DFT results

When the etch step (*O)Si(CH3)3 + HF(g) + NH3(g) → *OH + NH3(g) + SiF(CH3)3(g) (HF breaking the last Si-O back bond, with NH3 as the proton's relay) on α-cristobalite SiO2(101) with 2.4 OSiMe3 and 2.4 OH per nm² (1.63 nm² cell) is calculated with transition-state theory on HSE06-D3(BJ)//r²SCAN+rVV10 (remark: r2SCAN+rVV10 missed its lab check on barriers), the log10 of the surface reaction rate constant in s⁻¹ at 25 °C, from the adsorbed state is -9.9, the log10 of the surface reaction rate constant in s⁻¹ at 250 °C, from the adsorbed state is -0.3 and the log10 of the surface reaction rate constant in s⁻¹ at 600 °C, from the adsorbed state is 4.8.